Calculations on a neutral Ag vacancy (V_Ag) (site 1 of 2) in tetragonal Ag2MnAlS4 (I-4) (32-atom cell) with MS-PBEl (remark: doubtful: the average over energy may be far from the value at the Fermi level itself, and can even change the other way) yield a density of states within about 0.4 eV of the Fermi energy of 0.375 states/eV per atom.
Calculations on an In-on-Al substitution (In_Al) (site 1 of 6) in monoclinic Al2AsSb (Pm) (1 in 12) with DFT (LDA) yield a theoretical largest E_g near the Fermi energy of 0.399 eV and a theoretical gap between the highest occupied and lowest unoccupied levels of 0.399 eV.